Fm-3m Pt(111) on I-42d AgGaTe2(101) / r²SCAN+rVV10 with HSE06 band edges (remark: this method failed a lab check: a barrier's change between two metals on one substrate) / n-SBH: 0.692 eV / p-SBH: 0.366 eV
amorphous Al0.8Zr0.2O1.6 on GaN / r²SCAN with hybrid band edges (remark: a learned potential made the glass; this method failed a lab check: barrier for electrons) / CBO (insulator relative to the semiconductor): 2.54 eV
Cr deposited on Si (111) / r²SCAN with HSE06 band edges / n-SBH: 0.570 eV / p-SBH: 0.549 eV; vs experiment: Cr on Si: Schottky barrier for electrons 0.61 eV (300 K, n-type, approximate), Schottky barrier for holes 0.5 eV (300 K)
Cr (110)/monolayer ZrSe3 / r²SCAN+rVV10 with HSE06 band edges (remark: the sheet didn't stay whole; this method failed a lab check: a barrier's change between two contacts, against spectra) / n-SBH: 0.153 eV / p-SBH: 1.07 eV
Fm-3m Au(100) on Cmce Ba5Sb4(100) / r²SCAN+rVV10 with HSE06 band edges (remark: this method failed a lab check: a barrier's change between two metals on one substrate) / n-SBH: 0.204 eV / p-SBH: 0.510 eV
Zr5Ge3 (10-10) contact to Ag2SO4 (011) / r²SCAN+rVV10 with HSE06 band edges (remark: this method failed a lab check: a barrier's change between two metals on one substrate) / n-SBH: 0.152 eV / p-SBH: 3.01 eV
ScS (100) contact to cubic CdS (100) / r²SCAN+rVV10 with HSE06 band edges (remark: this method failed a lab check: a barrier's change between two metals on one substrate) / n-SBH: 0.0448 eV / p-SBH: 2.07 eV
hexagonal Co (10-10) contact to MnS (100) / r²SCAN+rVV10 with HSE06 band edges (remark: this method failed a lab check: a barrier's change between two metals on one substrate) / n-SBH: 1.02 eV / p-SBH: 1.80 eV
NiSi (001) contact to Na3OCl (100) / r²SCAN+rVV10 with HSE06 band edges (remark: this method failed a lab check: a barrier's change between two metals on one substrate) / n-SBH: 0.532 eV / p-SBH: 3.13 eV
TiTc (110) contact to InAs (110) / r²SCAN+rVV10 with HSE06 band edges (remark: this method failed a lab check: a barrier's change between two metals on one substrate) / n-SBH: -0.634 eV / p-SBH: 0.925 eV
VTe2/monolayer MoSi2N4 / r²SCAN+rVV10 with HSE06 band edges (remark: this method failed a lab check: a barrier's change between two contacts, against spectra) / n-SBH: 1.06 eV / p-SBH: 1.31 eV
Al (110) contact to GdGaO3 (001) / r²SCAN+rVV10 with HSE06 band edges (remark: this method failed a lab check: a barrier's change between two metals on one substrate; 4f levels left out) / n-SBH: 2.26 eV / p-SBH: 3.56 eV
Ta(110) on TiO2-ended SrTiO3(001) (cubic perovskite structure) / r²SCAN+rVV10 with HSE06 band edges / n-SBH: 0.0743 eV
TaC (100) contact to Rb2S3 (110) / r²SCAN+rVV10 with HSE06 band edges (remark: this method failed a lab check: a barrier's change between two metals on one substrate) / n-SBH: 0.713 eV / p-SBH: 1.68 eV
IrO2 (100) contact to TiO2 (101) [I41/amd] / r²SCAN+rVV10 with HSE06 band edges (remark: this method failed a lab check: a barrier's change between two metals on one substrate) / n-SBH: 0.723 eV / p-SBH: 2.87 eV
Pm-3m Sc3InN(100) on P21/c As2Se3(010), fit 2 / r²SCAN+rVV10 with HSE06 band edges (remark: this method failed a lab check: a barrier's change between two metals on one substrate) / n-SBH: 0.965 eV / p-SBH: 1.00 eV
Zn (0001) bonded to MgWO4 (010) / r²SCAN+rVV10 with HSE06 band edges / n-SBH: 0.961 eV
LaMg2 (110) contact to RbTbS2 (10-14) / r²SCAN+rVV10 with HSE06 band edges (remark: this method failed a lab check: a barrier's change between two metals on one substrate; 4f levels left out) / n-SBH: 0.380 eV / p-SBH: 2.75 eV
Ru2Si deposited on GaP (001) / r²SCAN with HSE06 band edges (remark: this method failed a lab check: a barrier's change between two contacts on one III–V crystal; this method failed a lab check: a barrier's change between two nitrides or other such compounds on Si or Ge) / n-SBH: 1.30 eV / p-SBH: 0.937 eV
Nb3Au (100) contact to Sb2Se3 (100) / r²SCAN+rVV10 with HSE06 band edges (remark: this method failed a lab check: a barrier's change between two metals on one substrate) / n-SBH: 0.659 eV / p-SBH: 0.682 eV
TaB2 (10-11) contact to As2Se3 (010) / r²SCAN+rVV10 with HSE06 band edges (remark: this method failed a lab check: a barrier's change between two metals on one substrate) / n-SBH: 0.845 eV / p-SBH: 1.12 eV
NbPd3 (112) contact to CaMg2Sb2 (0001), fit 3 / r²SCAN+rVV10 with HSE06 band edges (remark: this method failed a lab check: a barrier's change between two metals on one substrate) / n-SBH: 0.509 eV / p-SBH: 0.666 eV
Fm-3m Cu(100) on Pbca PdS2(001) / r²SCAN+rVV10 with HSE06 band edges (remark: this method failed a lab check: a barrier's change between two metals on one substrate) / n-SBH: 0.297 eV / p-SBH: 0.609 eV
SrGe on Si(001) / r²SCAN with HSE06 band edges / n-SBH: 0.287 eV / p-SBH: 0.832 eV
Sc2C (01-11) contact to YScO3 (100) / r²SCAN+rVV10 with HSE06 band edges (remark: this method failed a lab check: a barrier's change between two metals on one substrate) / n-SBH: 1.96 eV / p-SBH: 4.34 eV
WN (10-12) contact to ZnIn2Se4 (100), fit 2 / r²SCAN+rVV10 with HSE06 band edges (remark: this method failed a lab check: a barrier's change between two metals on one substrate) / n-SBH: 0.675 eV / p-SBH: 1.14 eV
Fm-3m PtSn2(110) on Cmce KO(010) / r²SCAN+rVV10 with HSE06 band edges (remark: this method failed a lab check: a barrier's change between two metals on one substrate) / n-SBH: 3.31 eV / p-SBH: 0.926 eV
VN (100) contact to YSF (10-10) / r²SCAN+rVV10 with HSE06 band edges (remark: this method failed a lab check: a barrier's change between two metals on one substrate) / n-SBH: 0.217 eV / p-SBH: 3.32 eV
hexagonal NbN (10-10) contact to CoF2 (110) / r²SCAN+rVV10 with HSE06 band edges (remark: this method failed a lab check: a barrier's change between two metals on one substrate) / n-SBH: 3.40 eV / p-SBH: 1.57 eV
Al (111) contact to TlF (100) / r²SCAN+rVV10 with HSE06 band edges (remark: this method failed a lab check: a barrier's change between two metals on one substrate) / n-SBH: 1.03 eV / p-SBH: 2.46 eV
Tm (10-10) contact to PrSF (001) / r²SCAN+rVV10 with HSE06 band edges (remark: this method failed a lab check: a barrier's change between two metals on one substrate; 4f levels left out) / n-SBH: -0.325 eV / p-SBH: 2.40 eV
NiMnSb (100) contact to TeO2 (101) / r²SCAN+rVV10 with HSE06 band edges (remark: this method failed a lab check: a barrier's change between two metals on one substrate) / n-SBH: 1.86 eV / p-SBH: 2.27 eV